Computed values

With DFT (PBE), we obtain for Na2NbF6 (P42/mnm) a magnetic moment per atom of 0.1 μB per atom.

Calculations on PbIF (#139) with r²SCAN+rVV10 yield a magnetic moment per atom of 0.0 μB per atom.

With r²SCAN+U, we obtain for CsCuFeF6 (C2/c) a magnetic moment per atom of 0.0 μB per atom.

Calculations on Ba5GeO3 (#63) with r2SCAN meta-GGA yield a magnetic moment per atom of 0.0 μB per atom.

With HSE06 hybrid DFT, we obtain for NaSb (#142) a magnetic moment per atom of 0.0 μB per atom.

With r²SCAN+U, we obtain for LiFeF4 (P21/c) a magnetic moment per atom of 0.0 μB per atom.

With r²SCAN+rVV10, we obtain for NaRh2P2 (Pnma) a magnetic moment per atom of 0.0 μB per atom.

Calculations on PdSr2Ge2O7 (#15) with r2SCAN meta-GGA yield a magnetic moment per atom of 0.0 μB per atom.

With r2SCAN meta-GGA, we obtain for GaVO4 (C2/m) a magnetic moment per atom of 0.0 μB per atom.

With r2SCAN meta-GGA, we obtain for Mn4MgO8 (#8) a magnetic moment per atom of 0.0 μB per atom.

Calculations on Ru7Nb9 (#221) with DFT (PBE) yield a magnetic moment per atom of 0.0 μB per atom.

With r2SCAN meta-GGA, we obtain for Co2MgS4 (#166) a magnetic moment per atom of 0.0 μB per atom.

With r²SCAN+U, we obtain for ThCoI5Br (#12) a magnetic moment per atom of 0.0 μB per atom.

With r2SCAN meta-GGA, we obtain for EuSbO4 (C2/c) a magnetic moment per atom of 1.0 μB per atom.

With r²SCAN+rVV10, we obtain for VSCl (#59) (remark: the magnetic order is undecided) a magnetic moment per atom of 0.7 μB per atom.

Calculations on InAu2Pa2 (#127) with r2SCAN meta-GGA yield a magnetic moment per atom of 0.0 μB per atom.

Calculations on NiYSi3 (#65) with DFT (PBE) yield a magnetic moment per atom of 0.0 μB per atom.

Calculations on Cr2Fe4Pb2O11 (#146) with r²SCAN+U yield a magnetic moment per atom of 0.0 μB per atom.

Calculations on Sn3Pd2Sb (#115) with r2SCAN meta-GGA yield a magnetic moment per atom of 0.0 μB per atom.

With r2SCAN meta-GGA, we obtain for YLuKRbO4 (#51) a magnetic moment per atom of 0.0 μB per atom.

With r2SCAN meta-GGA, we obtain for Mo2B4C (#194) a magnetic moment per atom of 0.0 μB per atom.

Calculations on Sr2LuWO6 (C2/m) with r²SCAN+U yield a magnetic moment per atom of 0.0 μB per atom.

With r2SCAN meta-GGA, we obtain for CuLi2KO2 (#12) a magnetic moment per atom of 0.0 μB per atom.

With HSE06 hybrid DFT, we obtain for Hf2Lu2O7 (#12) a magnetic moment per atom of 0.0 μB per atom.